Q: What does SevenNet-0 (machine-learned potential) give for the (11-20) surface of PtHg2GaPb2 (R-3m) (7.1 Å film)?
A: The specific surface energy is 0.4 J m-2.

Q: What does DFT (PBEsol) give for a (100) surface slab of HfO2 (thickness ≈ 12 Å, Se substituted for the outermost O)?
A: The ionization potential is 5.3 eV.

Q: What does DFT (PBE) give for Ga substituting for Si in Y2AlSi2 (C2/m) (1 in 14)?
A: The DOS within ~0.4 eV of EF is 0.469 states/eV per atom.

Task: estimate the DFT (PBE) result for orthorhombic ZrHfN(100) surface (No. 31) (d_slab = 6.6 Å).
Answer: work function Φ 3.1 eV